DFT-PBEsol predicts that a sheet of TaSe2 (+1% biaxial strain in its plane) has a density of states N(E) averaged over approximately EF ± 0.2 eV of 0.795 states/eV per atom, a strain-induced change in total energy of 2.481 meV per atom and an average in-plane stress (tensile positive) of 1.343 N/m.
DFT-PBE gives In5NAs4 (R3m) ([0001]–[1-100] shear strain: +4.5%) a density of states N(E) averaged over approximately EF ± 0.2 eV of 0.099 states/eV per atom, a strain-induced change in total energy of 3.524 meV per atom and a shear component of the stress tensor of 0.927 GPa.